HSE06 on r2SCAN geometries run on amorphous InGaZnO4, O atom (bonded to 1 In, 1 Ga and 2 Zn; 2.94 Å from the defect) at an O vacancy holding one H (charge +1; as H on metal; the missing O was bonded to 1 Ga and 2 Zn; nearest metals Zn at 1.8 Å, Zn at 2.6 Å, Ga at 3.5 Å, Zn at 3.6 Å and Zn at 3.6 Å) (remark: such values missed their lab check; a learned potential made the glass; includes a lasting rearrangement of the glass) finished: ¹⁷O quadrupolar coupling constant C_Q = -2.17 MHz